Ni4Rh3Ir (C2/m) / r2SCAN / states at the Fermi level per eV per atom of its element (Ni 3d): 1.03 / states at the Fermi level per eV per atom of its element (Rh 4d): 1.07 / states at the Fermi level per eV per atom of its element (Ir 5d): 1.09
La2MgCoSb (P4/mmm) / r2SCAN+rVV10 / states at the Fermi level per eV per atom of its element (La 5d): 0.47 / states at the Fermi level per eV per atom of its element (La 4f): 0.098 / states at the Fermi level per eV per atom of its element (Co 3d): 0.18 / states at the Fermi level per eV per atom of its element (Sb 5s): 0.014 / states at the Fermi level per eV per atom of its element (Sb 5p): 0.31
Pt3Ag5 (C2/m) / r2SCAN / states at the Fermi level per eV per atom of its element (Pt 5d): 1.05 / states at the Fermi level per eV per atom of its element (Ag 4d): 0.050
Ag2InAl (P4/mmm) / r2SCAN / states at the Fermi level per eV per atom of its element (Ag 4d): 0.055 / states at the Fermi level per eV per atom of its element (In 5s): 0.13 / states at the Fermi level per eV per atom of its element (In 5p): 0.31 / states at the Fermi level per eV per atom of its element (Al 3p): 0.33
SrPt2InSn (P21/m) / r2SCAN / states at the Fermi level per eV per atom of its element (Sr 4d): 0.44 / states at the Fermi level per eV per atom of its element (Pt 5d): 0.26 / states at the Fermi level per eV per atom of its element (In 5s): 0.050 / states at the Fermi level per eV per atom of its element (In 5p): 0.57 / states at the Fermi level per eV per atom of its element (Sn 5s): 0.073 / states at the Fermi level per eV per atom of its element (Sn 5p): 0.46
Ta14WSn (Cmmm) / r2SCAN / states at the Fermi level per eV per atom of its element (Ta 5d): 0.97 / states at the Fermi level per eV per atom of its element (W 5d): 0.51 / states at the Fermi level per eV per atom of its element (Sn 5s): 0.055 / states at the Fermi level per eV per atom of its element (Sn 5p): 0.23
BaZnGaGe2 (I-4m2) / r2SCAN / states at the Fermi level per eV per atom of its element (Ba 5d): 0.19 / states at the Fermi level per eV per atom of its element (Zn 3d): 0.005 / states at the Fermi level per eV per atom of its element (Ga 4s): 0.096 / states at the Fermi level per eV per atom of its element (Ga 4p): 0.21 / states at the Fermi level per eV per atom of its element (Ge 4s): 0.042 / states at the Fermi level per eV per atom of its element (Ge 4p): 0.15
CaPtSi (Pnma) / r2SCAN / states at the Fermi level per eV per atom of its element (Ca 3d): 0.32 / states at the Fermi level per eV per atom of its element (Pt 5d): 0.25 / states at the Fermi level per eV per atom of its element (Si 3p): 0.56
MnPt6Cu (Fm-3m) / r2SCAN / states at the Fermi level per eV per atom of its element (Mn 3d): 0.28 / states at the Fermi level per eV per atom of its element (Pt 5d): 0.85 / states at the Fermi level per eV per atom of its element (Cu 3d): 0.30
Zr3Ir2PdZn2Al (Amm2) / r2SCAN / states at the Fermi level per eV per atom of its element (Zr 4d): 0.93 / states at the Fermi level per eV per atom of its element (Ir 5d): 0.42 / states at the Fermi level per eV per atom of its element (Pd 4d): 0.17 / states at the Fermi level per eV per atom of its element (Zn 3d): 0.011 / states at the Fermi level per eV per atom of its element (Al 3p): 0.62
Sc5Ru3 (P4/mmm) / r2SCAN / states at the Fermi level per eV per atom of its element (Sc 3d): 0.44 / states at the Fermi level per eV per atom of its element (Ru 4d): 0.17
Sc6PtGe2Se3 (C2/m) / r2SCAN / states at the Fermi level per eV per atom of its element (Sc 3d): 0.67 / states at the Fermi level per eV per atom of its element (Pt 5d): 0.14 / states at the Fermi level per eV per atom of its element (Ge 4s): 0.002 / states at the Fermi level per eV per atom of its element (Ge 4p): 0.13 / states at the Fermi level per eV per atom of its element (Se 4p): 0.049
CoCuSb (P4/nmm) / r2SCAN / states at the Fermi level per eV per atom of its element (Co 3d): 0.54 / states at the Fermi level per eV per atom of its element (Cu 3d): 0.098 / states at the Fermi level per eV per atom of its element (Sb 5s): 0.022 / states at the Fermi level per eV per atom of its element (Sb 5p): 0.28
ScTi2Ga2 (P4/mbm) / r2SCAN / states at the Fermi level per eV per atom of its element (Sc 3d): 1.17 / states at the Fermi level per eV per atom of its element (Ti 3d): 1.39 / states at the Fermi level per eV per atom of its element (Ga 4s): 0.006 / states at the Fermi level per eV per atom of its element (Ga 4p): 0.19
Ba2IrInN (P4/mmm) / r2SCAN+rVV10 / states at the Fermi level per eV per atom of its element (Ba 5d): 0.32 / states at the Fermi level per eV per atom of its element (Ir 5d): 0.46 / states at the Fermi level per eV per atom of its element (In 5s): 0.052 / states at the Fermi level per eV per atom of its element (In 5p): 0.79 / states at the Fermi level per eV per atom of its element (N 2p): 0.19
Sc2Cu6Zn (P-3m1) / r2SCAN / states at the Fermi level per eV per atom of its element (Sc 3d): 0.96 / states at the Fermi level per eV per atom of its element (Cu 3d): 0.11 / states at the Fermi level per eV per atom of its element (Zn 3d): 0.012
La2YScS4 (P2/m) / r2SCAN / states at the Fermi level per eV per atom of its element (La 5d): 0.73 / states at the Fermi level per eV per atom of its element (La 4f): 0.20 / states at the Fermi level per eV per atom of its element (Y 4d): 0.50 / states at the Fermi level per eV per atom of its element (Sc 3d): 0.81 / states at the Fermi level per eV per atom of its element (S 3p): 0.065
Pd5Pt6Ag (Immm) / r2SCAN / states at the Fermi level per eV per atom of its element (Pd 4d): 1.49 / states at the Fermi level per eV per atom of its element (Pt 5d): 1.71 / states at the Fermi level per eV per atom of its element (Ag 4d): 0.21
InSn3Te4 (P4/mmm) / r2SCAN+rVV10 / states at the Fermi level per eV per atom of its element (In 5s): 0.37 / states at the Fermi level per eV per atom of its element (In 5p): 0.13 / states at the Fermi level per eV per atom of its element (Sn 5s): 0.028 / states at the Fermi level per eV per atom of its element (Sn 5p): 0.071 / states at the Fermi level per eV per atom of its element (Te 5s): 0.011 / states at the Fermi level per eV per atom of its element (Te 5p): 0.15
YPt2Zn (Pnma) / r2SCAN / states at the Fermi level per eV per atom of its element (Y 4d): 0.74 / states at the Fermi level per eV per atom of its element (Pt 5d): 0.19 / states at the Fermi level per eV per atom of its element (Zn 3d): 0.015
IrAuSn2 (P-3m1) / r2SCAN / states at the Fermi level per eV per atom of its element (Ir 5d): 0.42 / states at the Fermi level per eV per atom of its element (Au 5d): 0.10 / states at the Fermi level per eV per atom of its element (Sn 5s): 0.058 / states at the Fermi level per eV per atom of its element (Sn 5p): 0.39
Ag2Au6Ge (Cmmm) / r2SCAN / states at the Fermi level per eV per atom of its element (Ag 4d): 0.048 / states at the Fermi level per eV per atom of its element (Au 5d): 0.093 / states at the Fermi level per eV per atom of its element (Ge 4s): 0.066 / states at the Fermi level per eV per atom of its element (Ge 4p): 0.56
VAgAu2 (P4/mmm) / r2SCAN / states at the Fermi level per eV per atom of its element (V 3d): 0.91 / states at the Fermi level per eV per atom of its element (Ag 4d): 0.035 / states at the Fermi level per eV per atom of its element (Au 5d): 0.094
CeAuZn (Pnma) / r2SCAN / states at the Fermi level per eV per atom of its element (Ce 5d): 0.70 / states at the Fermi level per eV per atom of its element (Ce 4f): 0.48 / states at the Fermi level per eV per atom of its element (Au 5d): 0.043 / states at the Fermi level per eV per atom of its element (Zn 3d): 0.005